According to RPBE, Zn replacing Al in TlAlF4 (I4/mcm, No. 140) (1/4 substitution) (remark: doubtful: the moment doesn't fit the electron count, so bands are partly filled on this k-mesh) has a net spin moment of the cell of 0.697 μB and a largest spin moment on one atom of 0.079 μB.
According to DFT-PBEsol, a neutral Pt vacancy defect (4-fold site) in Pt3ZnO6 (Cmmm, No. 65) (periodic cell with 30 atoms) (remark: doubtful) has a net spin moment of the cell of 0.150 μB and a largest spin moment on one atom of 0.018 μB.
At the HSEsol level, Bi replacing Mo in molybdenite (MoS2) (P6_3/mmc, No. 194) (1/8 substitution) (remark: doubtful: the k-mesh, or the interpolation on it, may be too coarse) shows a net spin moment of the cell of 1 μB and a largest spin moment on one atom of 0.263 μB.
According to DFT-PBEsol, Te substituting for Cl in Cs2HfCl6 (Fm-3m) (1 in 24) has a net spin moment of the cell of 1 μB and a largest spin moment on one atom of 0.346 μB.
At the DFT-PBE level, Au replacing Ni in cubic perovskite KNiF3 (Pm-3m, No. 221) (1/6 substitution) shows a net spin moment of the cell of 0.999 μB and a largest spin moment on one atom of 1.565 μB.
According to DFT (LDA), a neutral Mo antisite on the vanadium site in MoVS2Se2 (P-6m2, No. 187) (periodic cell with 24 atoms) has a net spin moment of the cell of 0.000 μB and a largest spin moment on one atom of 0.000 μB.
At the DFT (LDA) level, N replacing O in low quartz (SiO2) (16.7% N-doped) shows a net spin moment of the cell of 1 μB and a largest spin moment on one atom of 0.504 μB.
At the DFT-PBEsol level, Au substituting for Mg in MgZnSiO4 (Imma) (1 in 4) (remark: doubtful: the moment doesn't fit the electron count, so bands are partly filled on this k-mesh) shows a net spin moment of the cell of 0.574 μB and a largest spin moment on one atom of 0.222 μB.
At the DFT-PBE level, Fe replacing In (site 2 of 3) in In3BAs4 (Pm, No. 6) (16.7% Fe-doped) (remark: doubtful: the moment doesn't fit the electron count, so bands are partly filled on this k-mesh) shows a net spin moment of the cell of 3.594 μB and a largest spin moment on one atom of 2.979 μB.
At the DFT-PBEsol level, Pb replacing Al (6-fold site) in Al4SnO8 (C2/m, No. 12) (8.33% Pb-doped) shows a net spin moment of the cell of 0.926 μB and a largest spin moment on one atom of 0.130 μB.
According to DFT-PBE, a neutral Se vacancy in HfTiS3Se (P3m1) (24-atom cell) (remark: doubtful: the moment doesn't fit the electron count, so bands are partly filled on this k-mesh) has a net spin moment of the cell of 1.128 μB and a largest spin moment on one atom of 0.414 μB.
At the rev-vdW-DF2 level, C substituting for N (site 4 of 4) in alpha-Si3N4 (P31c) (1 in 16) (remark: doubtful) shows a net spin moment of the cell of 0.999 μB.